## Li2ReO3 in R-3c, niobium substitutional on rhenium, 1 in 8
r2SCAN+rVV10 results
substitutional energy: -4.37 eV

## CsAgPSe3 in P2_1/c, neutral selenium-site vacancy (site 3 of 3), 24-atom cell, from the pure elements
LAK results
remark: doubtful: it includes the strain energy of another functional's geometry
E_f: 0.81 eV

## strontium peroxide, (100)-oriented slab, about 10 Å thick, with Se for the outermost O
HISS results
ionization potential: 6.10 eV

## Cu2InGaSe4 in I-4
PBEsol results
incompressibility: 25 GPa